First-principles data

When monoclinic CSi₂ (010) (C2/m, no. 12) (6.5 Å film) is calculated with non-SCC DFTB (tight binding), the surface energy per unit area is 1.58 J/m2.
We ran PBE on hexagonal CuGa₂SiN₄ (112̄0) (P6̄m2, no. 187) (8.0 Å film) and found that its work function is 5.07 eV.
When As substituting for Te (4-fold site) in B2Te5 (I4/m) (1 in 20) is calculated with PBE (remark: doubtful: the moment doesn't fit the electron count, so bands are partly filled on this k-mesh), the total magnetization of the cell is 0.552 μ_B and the largest atomic spin magnetic moment is 0.198 μ_B.
We ran WC on Mg on the In site (Mg_In) in hexagonal Zr₂InC (P6₃/mmc, no. 194) (under -3% of biaxial strain in the (0001) plane (on the ordered crystal's own axes), 12.5% Mg) and found that its density of states within about 0.4 eV of the Fermi energy is 0.463 states/eV per atom.
When rutile hafnium(IV) oxide (P4₂/mnm, no. 136) is calculated with PBEsol, the static dielectric constant ε0 is 26.1. Experiment gives HfO2 (phase not stated) a static permittivity of 25 (bulk value).
We ran LDA on orthorhombic TaNbAs₂ (010) (Imm2, no. 44) (5.2 Å film) and found that its work function is 4.73 eV.
When a neutral Li vacancy in NaLiSc2Te4 (P4/mmm) (32-atom cell) is calculated with PBE (remark: doubtful), the density of states within about 0.4 eV of the Fermi energy is 0.312 states/eV per atom.
We ran PBEsol on the (11-20) surface of Hg4CdSeTe4 (R3m) (4.6 Å film) and found that its mean nearest-neighbour distance is 2.694 Å, its height difference between the highest and lowest nuclei in the film is 2.899 Å and its shortest nearest-neighbor distance is 2.576 Å.
We ran PBE+D3(BJ) on a sheet of Ti3SnS8 (P-3m1) (1 layer) (remark: doubtful) and found that its density of states within about 0.2 eV of the Fermi energy is 0.072 states/eV per atom.
We ran PBE+D3(BJ) on Sb substituting for Te in skippenite (Bi2Se2Te) (R-3m) (1 in 7) and found that its lattice parameter a is 4.227 Å, its lattice parameter c is 28.97 Å, its doped-site bond distance d_avg, averaged over the 6 nearest neighbours is 3.164 Å and its relative change in volume per atom is -0.869 %.
We ran MACE-MPA-0 (machine-learned potential) on triclinic Y₅In₃O₁₂ (P1, no. 1) and found that its heat of formation is -2.91 eV/atom.
When thiospinel magnesium thiochromite is calculated with WC, the largest atomic spin magnetic moment is 2.826 μ_B.